DFT results

crystal; symmetry; theory; remark; result
Sn₃Te; P4/mmm, No. 123; HSEsol; doubtful; "electronic DOS in a window of about ±0.2 eV centered on the Fermi energy 0.376 states/eV per atom; ⟨vF⟩ 9.764 10⁵ m/s"
LaFeIrGa2; I-4m2; MS-PBEl; -; "electronic DOS in a window of about ±0.2 eV centered on the Fermi energy 0.521 states/eV per atom; spin polarization near the Fermi level 10.34 %; maximum local spin moment 2.627 μB"
Ta₂WS₄Te₂; P3m1, No. 156; optB88-vdW; -; electronic DOS in a window of about ±0.2 eV centered on the Fermi energy 0.734 states/eV per atom
Ca₂RuZnO₆; I4/m, No. 87; r²SCAN+D3(BJ)-ATM; -; "electronic DOS in a window of about ±0.2 eV centered on the Fermi energy 0.243 states/eV per atom; spin polarization near the Fermi level 99.99 %; maximum local spin moment 1.208 μB"